Calculated properties

- Ca2PbSi3O9 (space group P-1): r2SCAN+rVV10 B0 78 GPa
- TiV2Mo (space group Immm), (114) facet: r2SCAN+rVV10 surface energy per unit area 2.83 J/m2
- Ag12Zn11AuIn12Se36 (space group Cm): r2SCAN+rVV10 ρ 5.75 g/cc, signed distance to the hull of all other phases (positive above) 28 meV atom⁻¹, cohesive energy (E_coh) 3.19 eV per atom, total DOS at the Fermi energy 0.13 per eV per atom
- CdGaAsS (space group R3m): r²SCAN optical dielectric constant calculated with r2SCAN 8.33
- MgBe2P2 (space group P-3m1): HSE calculated energy band gap 1.31 eV
- RaNbO2N (space group P4/mmm), (201) facet: r2SCAN+rVV10 (remark: perhaps lowered by a distortion) surface energy per unit area 1.16 J/m2
- AsSe2 (space group C2), point defect V_{Se}^×: r2SCAN+rVV10 change in total supercell magnetisation on introducing a vacancy 0.00 Bohr magnetons
- Bi4Te3S3 (space group Cm), (100) facet: r2SCAN+rVV10 (remark: from the mean of two unlike faces) electron affinity Eea calculated with a semilocal XC functional 4.75 eV, ionization potential (semilocal DFT) 5.21 eV
- Ca4Ag3Zn (space group Pmm2): r2SCAN+rVV10 magnetic moment 0.00 μB/atom
- Sc16GaGe7Se32 (space group P-43m): HSEsol ρ 4.57 g/cc, signed distance to the hull of all other phases (positive above) 98 meV atom⁻¹
- Sc3In2Se6 (space group C2/m), neutral In vacancy, In-rich: r2SCAN+rVV10 defect formation enthalpy ΔHf 0.50 eV
- Ag2HgSnTe2Se2 (space group P1), spin polarisation off: r2SCAN+rVV10 mean atomic volume 30.4 Å^3/atom